Relaxed structures from a DFT study of interstitial Co in HfZrO4 (P-1)

They can include metastable forms and reference structures, such as a clean host or a free molecule. Learned potentials proposed many of the starting structures, and made any amorphous part.

A periodic cell (CoHf12O48Zr12, charge +4, atomic moments summing to 2.9 μB), relaxed in r2SCAN with forces of up to 0.38 eV/Å left:
73
Lattice="-6.0065 5.1987 -5.2178 -6.0416 -5.2094 -5.2139 -3.3502 0.0228 10.493" pbc="T T T"
O -8.494 -0.839 -6.893
Zr -10.191 0.218 -6.702
Hf -7.316 -2.433 -6.326
Hf -7.325 2.842 -6.313
O -9.071 1.806 -5.998
O -10.959 -1.261 -5.323
O -6.288 -3.913 -5.122
O -11.333 1.304 -5.067
O -6.218 1.324 -5.116
O -8.037 3.485 -4.354
O -8.076 -1.837 -4.169
Hf -9.712 2.388 -4.054
Zr -12.088 -0.191 -3.668
Zr -6.785 -0.069 -3.689
O -8.59 0.823 -3.393
O -10.423 -1.388 -2.698
O -5.315 3.906 -2.708
Co -8.024 -2.656 -2.603
O -5.25 -1.277 -2.648
O -6.007 -3.691 -2.517
O -10.921 1.355 -2.458
O -5.81 1.399 -2.511
O -7.619 -1.032 -1.8
O -12.738 -0.835 -1.768
O -2.448 -0.807 -1.769
O -7.649 4.407 -1.78
Zr -14.49 0.234 -1.482
Zr -9.422 0.248 -1.463
Zr -4.162 0.277 -1.531
Hf -6.524 2.854 -1.102
O -8.19 -3.354 -0.989
Hf -6.128 -2.304 -0.882
O -8.195 1.73 -0.808
O -3.05 1.827 -0.743
O -9.993 -1.256 -0.073
O -4.746 -1.186 0.012
O -5.466 1.264 0.066
O -10.516 1.289 0.164
O -7.189 -1.737 0.789
O -7.197 3.463 0.82
O -12.31 -1.692 0.862
Hf -4.08 2.399 0.978
Hf -8.926 2.405 1.139
Hf -8.966 -2.726 1.159
Zr -0.812 -0.224 1.488
Zr -11.161 -0.159 1.585
Zr -6.059 -0.199 1.598
O -7.779 -4.286 1.752
O -7.773 0.885 1.84
O -2.608 1.015 1.814
O -12.958 0.894 1.894
O -9.536 3.883 2.535
O -9.583 -1.323 2.555
O -4.426 -1.345 2.565
O -4.949 1.351 2.711
O -10.062 -3.795 2.76
O -10.068 1.392 2.783
O -6.767 -0.876 3.465
Zr -3.442 0.11 3.749
Zr -8.47 0.268 3.759
Hf -5.606 -2.393 4.193
Hf -5.556 2.843 4.177
O -7.321 -3.433 4.47
O -7.246 1.767 4.468
O -4.021 -1.284 5.162
O -9.206 -1.239 5.208
O -9.083 3.97 5.155
O -4.376 1.309 5.338
O -6.334 -1.697 6.083
Hf -8.039 -2.748 6.348
Hf -7.98 2.465 6.344
Zr -5.117 -0.186 6.782
O -6.816 0.961 7.086

A periodic cell (CoHf12O48Zr12, charge +4, atomic moments summing to 2.9 μB), relaxed in r2SCAN with forces of up to 0.30 eV/Å left:
73
Lattice="-6.0065 5.1987 -5.2178 -6.0416 -5.2094 -5.2139 -3.3502 0.0228 10.493" pbc="T T T"
O -8.473 -0.915 -7.039
Zr -10.198 0.152 -6.764
Hf -7.341 -2.44 -6.309
Hf -7.31 2.79 -6.337
O -9.008 1.677 -6.04
O -10.915 -1.34 -5.343
O -6.262 -3.956 -5.123
O -11.361 1.232 -5.149
O -6.222 1.236 -5.145
O -8.034 3.403 -4.429
O -8.069 -1.769 -4.346
Hf -9.742 2.345 -4.189
Hf -9.765 -2.833 -4.148
Zr -12.125 -0.268 -3.765
Zr -6.868 -0.191 -3.752
O -8.655 0.809 -3.397
O -10.488 -1.378 -2.752
O -5.269 3.802 -2.752
O -5.395 -1.385 -2.709
O -11.067 1.39 -2.579
O -5.791 -3.907 -2.524
O -5.828 1.318 -2.518
O -12.733 -0.856 -1.799
O -2.5 -0.91 -1.82
O -7.562 4.284 -1.762
Zr -9.689 0.222 -1.687
O -7.602 -0.803 -1.586
Zr -14.485 0.216 -1.48
Zr -4.2 0.185 -1.54
Hf -6.331 -2.531 -1.104
Hf -6.359 2.799 -1.125
O -8.119 -3.413 -0.786
O -8.147 1.56 -0.8
O -3.049 1.733 -0.806
O -4.832 -1.34 -0.07
O -9.946 -1.226 -0.105
Co -7.674 -0.02 -0.001
O -5.4 1.187 0.105
O -10.515 1.301 0.07
O -12.298 -1.771 0.806
O -7.2 -1.6 0.799
O -7.227 3.373 0.785
Hf -8.987 -2.838 1.124
Hf -9.015 2.491 1.104
Zr -0.861 -0.256 1.48
Zr -11.146 -0.224 1.539
O -7.744 0.764 1.584
Zr -5.658 -0.261 1.687
O -7.785 -4.323 1.762
O -2.614 0.816 1.798
O -12.846 0.871 1.82
O -9.519 -1.358 2.517
O -9.556 3.867 2.523
O -4.281 -1.43 2.579
O -9.951 1.345 2.708
O -10.077 -3.842 2.751
O -4.859 1.339 2.752
O -6.693 -0.848 3.396
Zr -8.48 0.152 3.752
Zr -3.222 0.228 3.764
Hf -5.582 2.795 4.148
Hf -5.605 -2.383 4.188
O -7.277 1.73 4.346
O -7.313 -3.443 4.429
O -9.125 -1.275 5.145
O -3.986 -1.272 5.149
O -9.085 3.916 5.122
O -4.432 1.301 5.342
O -6.339 -1.716 6.04
Hf -8.037 -2.83 6.336
Hf -8.006 2.401 6.308
Zr -5.148 -0.192 6.764
O -6.873 0.876 7.039

A periodic cell (CoHf12O48Zr12, charge +3, atomic moments summing to 2 μB), relaxed in r2SCAN with forces of up to 0.37 eV/Å left:
73
Lattice="-6.0065 5.1987 -5.2178 -6.0416 -5.2094 -5.2139 -3.3502 0.0228 10.493" pbc="T T T"
O -8.481 -0.846 -7.011
Zr -10.265 0.178 -6.707
Hf -7.379 -2.377 -6.25
Hf -7.377 2.814 -6.287
O -9.076 1.745 -6.074
O -10.915 -1.259 -5.299
O -6.282 -3.902 -5.138
O -11.374 1.272 -5.085
O -6.236 1.299 -5.09
O -8.116 -1.72 -4.382
O -8.07 3.454 -4.409
Hf -9.831 -2.808 -4.103
Hf -4.77 -2.719 -4.101
Hf -9.806 2.406 -4.122
Hf -4.74 2.385 -4.112
Zr -12.018 -0.161 -3.677
Zr -6.936 -0.191 -3.673
O -8.662 0.887 -3.395
O -10.514 -1.345 -2.655
O -5.336 -1.322 -2.692
O -5.281 3.866 -2.717
O -5.765 -3.835 -2.504
O -10.967 1.362 -2.456
O -5.828 1.384 -2.47
O -7.636 -0.863 -1.756
O -2.489 -0.836 -1.802
O -7.581 4.341 -1.764
O -12.796 -0.795 -1.584
Zr -9.344 0.231 -1.478
Zr -4.231 0.245 -1.484
Hf -6.452 -2.372 -1.058
Hf -6.44 2.819 -1.043
O -8.163 -3.465 -0.776
O -8.183 1.774 -0.753
O -3.053 1.773 -0.787
O -4.877 -1.268 -0.092
O -9.995 -1.289 -0.019
Co -12.801 0.027 0.057
O -5.362 1.292 0.145
O -10.526 1.246 0.169
O -7.183 -1.752 0.844
O -12.362 -1.559 0.846
O -7.166 3.473 0.918
Hf -8.899 -2.81 1.091
Hf -8.866 2.415 1.123
Zr -6.01 -0.219 1.535
Zr -0.898 -0.203 1.529
O -12.839 0.839 1.709
Zr -10.846 -0.196 1.75
O -2.603 0.891 1.812
O -7.794 -4.343 1.85
O -7.753 0.859 1.855
O -4.41 -1.353 2.526
O -9.599 3.869 2.509
O -9.441 -1.383 2.628
O -10.179 -3.776 2.705
O -4.903 1.352 2.745
O -9.994 1.382 2.816
O -6.704 -0.885 3.496
Zr -8.775 -4.967 3.594
Zr -3.302 0.216 3.725
Zr -8.37 0.255 3.823
Hf -5.499 -2.356 4.162
Hf -5.467 2.75 4.153
O -7.272 -3.589 4.485
O -7.224 1.803 4.495
O -4.002 -1.278 5.144
O -9.118 -1.25 5.206
O -9.092 3.988 5.15
O -4.469 1.294 5.339
O -6.362 -1.749 6.051
Zr -5.214 -0.203 6.73
O -6.882 0.94 7.053

A periodic cell (CoHf12O48Zr12, charge +2, atomic moments summing to 1 μB), relaxed in r2SCAN with forces of up to 0.13 eV/Å left:
73
Lattice="-6.0065 5.1987 -5.2178 -6.0416 -5.2094 -5.2139 -3.3502 0.0228 10.493" pbc="T T T"
O -8.521 -0.914 -6.989
Zr -10.204 0.212 -6.669
Hf -7.328 -2.391 -6.308
Hf -7.303 2.752 -6.311
O -9.047 1.75 -5.993
O -10.925 -1.292 -5.278
O -6.28 -3.951 -5.082
O -11.395 1.275 -5.072
O -6.278 1.27 -5.134
O -8.156 -1.774 -4.416
O -8.123 3.556 -4.415
Hf -9.902 -2.775 -4.1
Hf -9.876 2.368 -4.1
Zr -12.08 -0.217 -3.658
Zr -7 -0.233 -3.742
Zr -6.683 4.987 -3.55
O -8.683 0.889 -3.422
O -5.388 -1.364 -2.748
O -10.483 -1.35 -2.682
O -5.234 3.802 -2.653
O -10.979 1.365 -2.457
O -5.928 1.388 -2.545
O -5.808 -3.854 -2.445
O -7.641 -0.852 -1.779
O -7.595 4.351 -1.757
O -12.784 -0.869 -1.739
O -2.557 -0.836 -1.689
Zr -4.479 0.202 -1.651
Zr -14.498 0.221 -1.458
Zr -9.387 0.228 -1.474
Hf -6.52 -2.398 -1.054
Hf -6.486 2.813 -1.029
O -8.229 -3.461 -0.823
O -3.038 1.626 -0.78
O -8.209 1.759 -0.776
O -10.035 -1.278 -0.076
O -4.911 -1.268 -0.106
Co -2.583 -0.01 0.012
O -5.402 1.285 0.093
O -10.517 1.279 0.157
O -7.228 -1.759 0.831
O -12.346 -1.755 0.857
O -7.222 3.463 0.854
Hf -8.961 -2.811 1.118
Hf -8.948 2.39 1.127
Zr -6.055 -0.219 1.542
Zr -11.166 -0.226 1.555
O -2.601 0.82 1.71
O -7.807 -4.331 1.833
O -7.77 0.871 1.82
O -12.91 0.856 1.864
O -9.576 -1.364 2.539
O -4.439 -1.349 2.516
O -9.611 3.852 2.568
O -4.901 1.359 2.728
O -10.108 -3.849 2.786
O -10.07 1.35 2.765
O -6.74 -0.867 3.466
Zr -8.473 0.217 3.741
Zr -3.365 0.189 3.733
Hf -5.586 -2.386 4.183
Hf -5.565 2.823 4.169
O -7.29 1.748 4.442
O -7.317 -3.439 4.469
O -4.015 -1.262 5.146
O -9.16 -1.274 5.154
O -9.112 3.926 5.202
O -4.491 1.275 5.368
O -6.318 -1.732 6.121
Hf -8.028 2.401 6.324
Hf -8.025 -2.798 6.354
Zr -5.138 -0.176 6.782
O -6.916 0.864 7.055

A periodic cell (CoHf12O48Zr12, charge +1, atomic moments summing to 2 μB), relaxed in r2SCAN with forces of up to 0.14 eV/Å left:
73
Lattice="-6.0065 5.1987 -5.2178 -6.0416 -5.2094 -5.2139 -3.3502 0.0228 10.493" pbc="T T T"
O -8.516 -0.87 -7.016
Zr -10.255 0.216 -6.715
Hf -7.381 -2.4 -6.287
Hf -7.342 2.8 -6.272
O -9.074 1.747 -6.018
O -10.911 -1.283 -5.316
O -6.261 -3.931 -5.089
O -11.388 1.276 -5.084
O -6.273 1.273 -5.136
O -8.11 -1.756 -4.399
O -8.086 3.45 -4.38
Hf -9.836 -2.82 -4.113
Hf -9.815 2.386 -4.114
Zr -12.045 -0.222 -3.686
Zr -6.923 -0.225 -3.703
O -8.648 0.863 -3.423
O -10.456 -1.363 -2.704
O -5.308 -1.349 -2.729
O -5.312 3.845 -2.711
O -5.837 -3.842 -2.478
O -10.946 1.359 -2.474
O -5.797 1.352 -2.505
O -7.618 -0.87 -1.779
O -2.466 -0.862 -1.755
O -7.609 4.341 -1.759
O -12.733 -0.848 -1.739
Zr -9.353 0.219 -1.5
Zr -4.233 0.211 -1.504
Zr -14.446 0.232 -1.422
Hf -6.46 -2.388 -1.068
Hf -6.442 2.816 -1.07
O -8.189 -3.448 -0.783
O -3.045 1.738 -0.803
O -8.171 1.753 -0.804
O -10.03 -1.274 -0.092
O -4.887 -1.273 -0.094
O -10.499 1.283 0.119
O -5.365 1.276 0.125
O -12.365 -1.746 0.835
O -7.205 -1.741 0.838
O -7.179 3.45 0.838
Hf -8.915 -2.806 1.105
Hf -8.911 2.398 1.091
Zr -11.202 -0.215 1.518
Zr -6.021 -0.208 1.533
Zr -0.898 -0.213 1.534
O -7.783 -4.34 1.83
O -12.911 0.874 1.833
O -7.788 0.854 1.784
O -2.634 0.874 1.813
O -9.607 -1.351 2.503
O -4.452 -1.348 2.539
O -9.469 3.823 2.596
O -10.137 1.398 2.716
O -10.037 -3.836 2.81
O -4.946 1.353 2.759
O -6.793 -0.884 3.452
Zr -8.643 0.218 3.611
Zr -3.331 0.228 3.736
Hf -5.539 2.845 4.147
Hf -5.539 -2.404 4.169
O -7.306 1.758 4.412
O -7.277 -3.434 4.474
O -9.144 -1.261 5.145
O -3.973 -1.273 5.173
O -9.11 3.945 5.19
Co -6.776 0.036 5.253
O -4.468 1.284 5.377
O -6.304 -1.71 6.099
Hf -8.061 -2.812 6.373
Hf -8.06 2.433 6.357
Zr -4.957 -0.199 6.922
O -6.804 0.915 7.073

A periodic cell (CoHf12O48Zr12, charge +1, atomic moments summing to 2 μB), relaxed in r2SCAN with forces of up to 0.11 eV/Å left:
73
Lattice="-6.0065 5.1987 -5.2178 -6.0416 -5.2094 -5.2139 -3.3502 0.0228 10.493" pbc="T T T"
O -8.524 -0.892 -7.034
Zr -10.245 0.224 -6.753
Hf -7.334 -2.396 -6.338
Hf -7.341 2.81 -6.336
O -9.042 1.724 -6.031
O -10.934 -1.264 -5.356
O -6.269 -3.928 -5.129
O -11.363 1.308 -5.124
O -6.253 1.276 -5.123
O -8.083 -1.723 -4.447
O -8.087 3.474 -4.447
Hf -9.755 -2.797 -4.16
Hf -9.777 2.384 -4.148
Zr -6.898 -0.219 -3.715
Zr -12.016 -0.143 -3.714
O -8.637 0.874 -3.423
O -5.327 3.853 -2.754
O -10.481 -1.386 -2.723
O -5.326 -1.355 -2.741
O -5.839 -3.853 -2.513
O -10.952 1.333 -2.486
O -5.817 1.357 -2.492
O -12.833 -1.033 -1.874
O -7.645 -0.893 -1.814
O -2.521 -0.886 -1.822
O -7.644 4.313 -1.849
Zr -14.493 0.207 -1.497
Zr -9.348 0.223 -1.506
Zr -4.226 0.225 -1.522
Hf -6.464 -2.391 -1.107
Hf -6.458 2.85 -1.136
O -8.176 -3.481 -0.783
O -8.169 1.738 -0.797
O -3.036 1.743 -0.819
O -10.01 -1.253 -0.066
O -4.893 -1.267 -0.125
O -10.51 1.288 0.125
O -5.393 1.323 0.183
O -7.321 3.618 0.698
O -12.38 -1.687 0.847
O -7.225 -1.728 0.783
Hf -8.92 -2.813 1.125
Hf -9.003 2.418 1.055
Zr -6.002 -0.304 1.513
Zr -0.888 -0.21 1.477
Zr -11.149 -0.197 1.565
O -2.625 0.888 1.796
O -7.721 0.951 1.809
O -7.728 -4.275 1.851
O -12.866 0.915 1.852
Co -6.327 2.437 1.9
O -4.437 -1.38 2.491
O -9.56 -1.343 2.524
O -9.586 3.86 2.494
O -10.042 1.363 2.749
O -10.059 -3.847 2.765
O -4.945 1.321 2.793
O -6.781 -0.918 3.396
Zr -8.473 0.233 3.748
Zr -3.326 0.224 3.715
Hf -5.599 -2.391 4.142
Hf -5.523 2.813 4.282
O -7.274 -3.52 4.464
O -7.237 1.679 4.515
O -9.123 -1.263 5.134
O -4.042 -1.268 5.096
O -9.117 3.93 5.121
O -4.44 1.294 5.39
O -6.349 -1.709 6.025
Hf -8.049 -2.806 6.338
Hf -8.046 2.4 6.347
Zr -5.157 -0.205 6.758
O -6.856 0.918 7.079

A periodic cell (CoHf12O48Zr12, atomic moments summing to 1.1 μB), relaxed in r2SCAN with forces of up to 0.23 eV/Å left:
73
Lattice="-6.0065 5.1987 -5.2178 -6.0416 -5.2094 -5.2139 -3.3502 0.0228 10.493" pbc="T T T"
Co -9.854 -2.235 -6.913
O -8.425 -0.809 -6.905
Zr -10.257 0.305 -6.69
Hf -7.342 2.814 -6.299
Hf -7.255 -2.432 -6.241
O -9.073 1.785 -6.001
O -10.866 -1.308 -5.318
O -6.233 -3.962 -5.065
O -6.279 1.232 -5.14
O -11.388 1.264 -5.055
O -8.099 -1.818 -4.377
O -8.08 3.442 -4.378
Hf -9.814 2.388 -4.093
Hf -9.818 -2.873 -4.044
Zr -6.938 -0.255 -3.699
Zr -12.044 -0.248 -3.651
O -8.697 0.821 -3.425
O -10.467 -1.398 -2.676
O -5.342 -1.386 -2.696
O -5.271 3.815 -2.701
O -5.848 -3.852 -2.461
O -5.995 1.264 -2.543
O -10.961 1.337 -2.439
O -7.669 -0.923 -1.773
O -2.504 -0.89 -1.792
O -7.591 4.29 -1.755
O -12.747 -0.893 -1.718
Zr -9.373 0.195 -1.478
Zr -4.286 0.244 -1.544
Zr -14.479 0.196 -1.438
Hf -6.432 2.741 -1.05
Hf -6.477 -2.386 -1.043
O -8.173 1.69 -0.753
O -8.182 -3.496 -0.743
O -2.907 1.604 -0.729
O -10.033 -1.301 -0.054
O -4.915 -1.283 -0.072
O -10.494 1.253 0.169
O -5.354 1.26 0.19
O -7.177 3.44 0.847
O -12.349 -1.779 0.92
O -7.228 -1.752 0.856
Hf -8.932 -2.842 1.147
Hf -8.912 2.372 1.134
Zr -11.139 -0.227 1.572
Zr -6.018 -0.249 1.569
Zr -0.885 -0.25 1.561
O -7.754 -4.351 1.856
O -2.603 0.84 1.856
O -12.884 0.858 1.874
O -7.743 0.865 1.851
O -4.427 -1.374 2.548
O -9.553 -1.37 2.554
O -9.53 3.838 2.56
O -10.05 -3.859 2.801
O -4.905 1.326 2.799
O -10.061 1.358 2.765
O -6.74 -0.89 3.488
Zr -8.476 0.218 3.752
Zr -3.318 0.188 3.772
Hf -5.574 -2.403 4.193
Hf -5.551 2.789 4.206
O -7.294 -3.47 4.478
O -7.281 1.734 4.462
O -9.09 -1.284 5.192
O -3.99 -1.302 5.166
O -9.115 3.915 5.183
O -4.465 1.261 5.401
O -6.298 -1.778 6.096
Hf -8.066 2.337 6.345
Hf -8.031 -2.811 6.391
Zr -5.13 -0.241 6.807
O -6.9 0.8 7.014

A periodic cell (CoHf12O48Zr12, atomic moments summing to 1.1 μB), relaxed in r2SCAN with forces of up to 0.11 eV/Å left:
73
Lattice="-6.0065 5.1987 -5.2178 -6.0416 -5.2094 -5.2139 -3.3502 0.0228 10.493" pbc="T T T"
O -8.515 -0.863 -7
Zr -10.263 0.206 -6.713
Hf -7.37 -2.393 -6.292
Hf -7.372 2.829 -6.317
O -9.11 1.771 -6.044
O -10.92 -1.283 -5.313
O -6.34 1.309 -5.154
O -6.286 -3.942 -5.098
O -11.396 1.277 -5.077
O -8.096 -1.751 -4.401
O -8.111 3.466 -4.4
Hf -9.828 -2.809 -4.112
Hf -9.827 2.391 -4.114
Zr -12.053 -0.225 -3.674
Zr -6.908 -0.212 -3.701
O -8.658 0.868 -3.431
O -10.465 -1.36 -2.704
O -5.323 -1.37 -2.699
O -5.333 3.826 -2.712
O -5.85 -3.856 -2.474
O -5.829 1.339 -2.502
O -10.955 1.367 -2.466
O -7.636 -0.874 -1.788
O -2.482 -0.819 -1.764
O -7.626 4.331 -1.775
O -12.764 -0.883 -1.743
Zr -14.488 0.225 -1.451
Zr -9.366 0.222 -1.501
Zr -4.232 0.22 -1.487
Hf -6.461 -2.378 -1.066
Hf -6.456 2.819 -1.07
O -8.164 -3.456 -0.778
O -8.174 1.746 -0.8
O -3.05 1.765 -0.807
O -10.042 -1.268 -0.09
O -4.897 -1.265 -0.08
O -10.497 1.269 0.117
O -5.363 1.285 0.136
O -7.218 -1.701 0.823
O -7.203 3.479 0.818
O -12.375 -1.762 0.852
Hf -8.912 -2.791 1.12
Hf -8.95 2.424 1.089
Zr -11.206 -0.221 1.52
Zr -0.903 -0.228 1.525
Zr -6.026 -0.199 1.554
O -7.763 -4.312 1.844
O -12.951 0.804 1.83
O -7.767 0.918 1.806
O -2.634 0.882 1.81
O -9.61 -1.33 2.51
O -4.465 -1.337 2.535
O -9.497 3.851 2.562
O -10.159 1.418 2.7
O -10.049 -3.808 2.792
O -4.941 1.358 2.763
O -6.832 -0.909 3.461
Zr -8.617 0.26 3.615
Zr -3.338 0.238 3.74
Hf -5.572 -2.388 4.189
Hf -5.558 2.81 4.18
O -7.298 -3.452 4.481
O -7.261 1.682 4.482
O -3.97 -1.273 5.137
O -9.107 -1.254 5.172
O -9.125 3.94 5.169
Co -7.099 -0.274 5.432
O -4.396 1.335 5.376
O -6.247 -1.878 6.193
Hf -8.081 2.395 6.334
Hf -8.068 -2.842 6.39
Zr -5.044 -0.152 6.809
O -6.864 0.907 7.093

A periodic cell (CoHf12O48Zr12, charge -1), relaxed in r2SCAN with forces of up to 0.18 eV/Å left:
73
Lattice="-6.0065 5.1987 -5.2178 -6.0416 -5.2094 -5.2139 -3.3502 0.0228 10.493" pbc="T T T"
O -8.504 -0.845 -7.002
Zr -10.26 0.219 -6.706
Hf -7.36 -2.378 -6.299
Hf -7.38 2.859 -6.307
O -9.07 1.73 -5.964
O -10.915 -1.251 -5.301
O -6.303 -3.914 -5.099
O -11.395 1.295 -5.075
O -6.257 1.286 -5.119
O -8.103 -1.722 -4.383
O -8.101 3.474 -4.369
Hf -9.826 -2.792 -4.108
Hf -9.825 2.405 -4.104
Zr -12.052 -0.201 -3.655
Zr -6.915 -0.195 -3.692
O -8.643 0.895 -3.395
O -10.449 -1.339 -2.696
O -5.345 -1.324 -2.702
O -5.306 3.851 -2.693
O -5.839 -3.828 -2.462
O -10.949 1.397 -2.479
O -5.838 1.38 -2.482
O -7.63 -0.86 -1.762
O -7.618 4.352 -1.771
O -12.705 -0.821 -1.699
O -2.423 -0.679 -1.633
Zr -9.356 0.231 -1.494
Zr -4.228 0.265 -1.498
Zr -14.482 0.243 -1.425
Hf -6.459 -2.366 -1.055
Hf -6.46 2.841 -1.05
O -8.171 -3.453 -0.768
O -8.16 1.763 -0.774
O -3.078 1.834 -0.803
O -10.012 -1.304 -0.08
O -4.893 -1.254 -0.092
O -10.46 1.228 0.074
O -5.367 1.307 0.142
O -7.219 -1.71 0.838
O -7.202 3.513 0.837
O -12.336 -1.789 0.871
Hf -8.935 -2.817 1.13
Hf -8.975 2.456 1.118
Zr -11.142 -0.269 1.535
Zr -6.046 -0.186 1.542
Zr -0.884 -0.218 1.53
O -12.963 0.791 1.785
O -7.777 0.915 1.84
O -2.62 0.905 1.807
Co -11.591 2.262 1.823
O -7.737 -4.277 1.865
O -9.544 -1.34 2.547
O -4.455 -1.312 2.515
O -9.349 3.945 2.614
O -10.121 1.389 2.742
O -10.054 -3.799 2.788
O -4.933 1.383 2.756
O -6.759 -0.84 3.459
Zr -8.483 0.258 3.734
Zr -3.343 0.254 3.734
Hf -5.569 -2.348 4.154
Hf -5.555 2.817 4.184
O -7.289 -3.4 4.478
O -7.284 1.761 4.459
O -3.987 -1.26 5.103
O -9.155 -1.24 5.158
O -9.103 3.965 5.211
O -4.444 1.269 5.377
O -6.433 -1.6 6.03
Hf -8.099 -2.765 6.362
Hf -8.032 2.396 6.368
Zr -5.07 -0.262 6.875
O -6.869 0.888 7.09

A periodic cell (CoHf12O48Zr12, charge +1, atomic moments summing to 2 μB), relaxed in r2SCAN with forces of up to 0.16 eV/Å left:
73
Lattice="-6.0065 5.1987 -5.2178 -6.0416 -5.2094 -5.2139 -3.3502 0.0228 10.493" pbc="T T T"
O -8.536 -0.866 -7.016
Zr -10.26 0.263 -6.679
Hf -7.383 -2.377 -6.305
Hf -7.363 2.818 -6.306
O -9.05 1.738 -5.975
O -10.932 -1.263 -5.33
O -6.261 -3.931 -5.103
O -11.385 1.301 -5.075
O -6.262 1.267 -5.101
O -8.126 -1.727 -4.41
O -8.096 3.477 -4.414
Hf -9.852 -2.797 -4.118
Hf -9.827 2.41 -4.099
Zr -12.043 -0.208 -3.683
Zr -6.959 -0.208 -3.691
O -8.658 0.904 -3.39
O -5.264 3.913 -2.807
O -10.469 -1.336 -2.703
O -5.356 -1.306 -2.707
O -5.825 -3.813 -2.473
O -10.965 1.365 -2.453
O -5.825 1.392 -2.483
O -12.817 -0.914 -1.817
O -7.661 -0.864 -1.783
O -2.519 -0.881 -1.808
O -7.615 4.348 -1.783
Zr -9.377 0.242 -1.48
Zr -4.24 0.234 -1.49
Hf -6.486 -2.361 -1.063
Hf -6.471 2.83 -1.063
O -8.201 -3.448 -0.785
O -3.04 1.743 -0.788
O -8.166 1.753 -0.773
O -10.052 -1.258 -0.08
O -4.901 -1.264 -0.093
O -5.372 1.301 0.132
O -10.474 1.305 0.17
O -7.243 -1.694 0.807
Co -13.723 -0.179 0.786
O -7.212 3.503 0.808
O -12.374 -1.682 0.86
Hf -8.955 -2.776 1.092
Hf -8.91 2.413 1.117
Zr -6.032 -0.208 1.538
Zr -0.965 -0.189 1.531
Zr -11.08 -0.171 1.606
O -7.756 -4.262 1.809
O -7.742 0.914 1.848
O -2.651 0.912 1.822
O -12.772 1.064 1.954
O -9.558 -1.325 2.544
O -4.444 -1.331 2.521
O -9.587 3.878 2.499
O -10.111 -3.794 2.739
O -10.033 1.384 2.79
O -4.947 1.379 2.753
O -6.776 -0.916 3.433
Zr -8.548 -4.958 3.62
Zr -3.366 0.245 3.738
Zr -8.457 0.239 3.755
Hf -5.566 2.841 4.144
Hf -5.588 -2.384 4.179
O -7.252 -3.575 4.549
O -7.258 1.726 4.495
O -4.025 -1.262 5.127
O -9.108 3.937 5.114
O -9.148 -1.262 5.16
O -4.486 1.309 5.356
O -6.373 -1.661 6.027
Hf -8.084 -2.702 6.371
Hf -8.057 2.33 6.366
Zr -5.156 -0.193 6.751
O -6.864 0.904 7.09

A periodic cell (CoHf12O48Zr12, atomic moments summing to 1.1 μB), relaxed in r2SCAN with forces of up to 0.15 eV/Å left:
73
Lattice="-6.0065 5.1987 -5.2178 -6.0416 -5.2094 -5.2139 -3.3502 0.0228 10.493" pbc="T T T"
O -8.538 -0.879 -7.032
Zr -10.264 0.227 -6.758
Hf -7.377 -2.394 -6.316
Hf -7.209 2.84 -6.164
O -8.953 1.686 -5.978
O -10.923 -1.265 -5.303
O -6.331 -3.929 -5.126
O -11.362 1.302 -5.102
O -6.212 1.294 -5.067
O -8.124 -1.73 -4.416
O -8.084 3.5 -4.382
Hf -9.835 -2.812 -4.112
Hf -4.801 -2.772 -4.148
Hf -9.816 2.408 -4.119
Zr -12.036 -0.208 -3.675
Zr -6.953 -0.203 -3.688
O -8.648 0.92 -3.379
O -10.456 -1.347 -2.699
O -5.421 -1.309 -2.724
O -5.317 3.832 -2.679
O -5.906 -3.845 -2.487
O -10.962 1.374 -2.472
O -5.808 1.359 -2.463
O -2.54 -0.976 -1.818
O -7.673 -0.867 -1.766
O -7.625 4.333 -1.752
O -12.733 -0.834 -1.724
Zr -9.377 0.239 -1.475
Zr -4.24 0.208 -1.509
Zr -14.473 0.256 -1.451
Hf -6.481 -2.372 -1.069
Hf -6.447 2.823 -1.049
O -8.19 -3.454 -0.77
O -8.171 1.748 -0.757
O -3.05 1.731 -0.81
O -10.019 -1.271 -0.077
O -4.889 -1.276 -0.102
O -10.502 1.289 0.145
O -5.363 1.283 0.145
O -7.213 -1.726 0.841
O -12.294 -1.806 0.879
O -7.194 3.472 0.858
Hf -8.938 -2.809 1.124
Hf -8.917 2.409 1.13
Zr -11.145 -0.235 1.546
Zr -6.027 -0.204 1.543
Zr -0.87 -0.187 1.558
O -13.01 0.716 1.695
O -7.762 -4.311 1.831
O -7.764 0.881 1.836
O -2.628 0.894 1.823
O -9.56 -1.358 2.547
O -4.438 -1.343 2.521
Co -12.148 2.263 2.538
O -9.488 3.887 2.59
O -10.086 -3.844 2.768
O -10.074 1.387 2.779
O -4.933 1.37 2.757
O -6.729 -0.835 3.482
Zr -3.341 0.239 3.734
Zr -8.463 0.239 3.752
Hf -5.582 -2.377 4.161
Hf -5.555 2.827 4.17
O -7.333 -3.384 4.431
O -7.291 1.776 4.456
O -4.006 -1.275 5.165
O -9.169 -1.235 5.151
O -9.035 3.99 5.23
O -4.458 1.278 5.367
O -6.331 -1.742 6.069
Hf -7.983 2.401 6.404
Zr -5.091 -0.215 6.802
O -6.848 0.856 7.071
